Simulation summary

A surface Si atom (bonded to 3 Si, and to Si of the adsorbate; 0.3 Å below the adsorbate-free surface's top heavy atom; one of 2 alike) beside intact adsorbed SiF2 on bare Si(100) slab with p(2×2) dimer buckling (coverage 0.85 per nm²) was studied in r2SCAN+rVV10, where its smallest bond length d(Si–Si) equals 2.36 Å, its d_max(Si–Si) equals 2.45 Å and its d(Si_surf–Si_ads) equals 2.39 Å.
A surface Si atom (bonded to 2 Si and Ge, and to O of the adsorbate; 1.0 Å below the adsorbate-free surface's top heavy atom) beside reacted MoO2Cl2 (split into Cl2HMoO (with H from the slab, on Ge) and O (on Si)) on Si0.5Ge0.5(100)-(2×1), with one H on each dimer atom (coverage 0.82 per nm²) was studied in r2SCAN+rVV10 (remark: one random arrangement of the alloy; other products may be lower), where its smallest bond length d(Si–Si) equals 2.32 Å, its d_max(Si–Si) equals 2.35 Å, its r(Si-Ge) equals 2.37 Å and its length of the Si-O bond to the adsorbed species equals 1.63 Å.
Within r2SCAN+rVV10, a surface Si atom (bonded to 2 Si and 3 Ti, and to Pt of the adsorbate; 0.2 Å above the adsorbate-free surface's top heavy atom; one of 2 alike) beside intact adsorbed Pt(MeCp)Me3 on clean (001) face of TiSi2 in the C54 structure (coverage 0.64 per nm²) (remark: the thin slab distorts; the surface is metastable, as it has a lower form; partly dissociated, with a bond stretched by over 18%; at best metastable, as a reacted form is lower) is found to have a smallest bond length d(Si–Si) of 2.53 Å, a d_max(Si–Si) of 2.59 Å, a minimum bond distance r_min(Si–Ti) of 2.63 Å, a max. Si-Ti bond distance of 2.87 Å and a length of the Si-Pt bond to the adsorbed species of 2.41 Å.